clean amorphous HfO<sub>2</sub>, reaction RuCp2 → Ru(C5H5)* + C5H5* (RuCp2 = bis(cyclopentadienyl)ruthenium), 1.19 nm² cell, gas at 10 Pa by transition-state theory on optB88-vdW//r2SCAN+rVV10 (remark: r2SCAN+rVV10 missed its lab check on sticking probabilities; an approximate top, which may be no true saddle; one patch of a glass that a learned potential made) -> Arrhenius activation energy for reaction from the adsorbed state (250 °C) 1.64 eV, log10 of the forward rate constant from the adsorbed state (s⁻¹) at 250 °C -2.8, log k<sub>b</sub> (base 10, backward reaction, s⁻¹) at 250 °C 1.3, log10 of the site-normalized forward reaction rate in s⁻¹ at 250 °C, treating the reaction as irreversible -5.5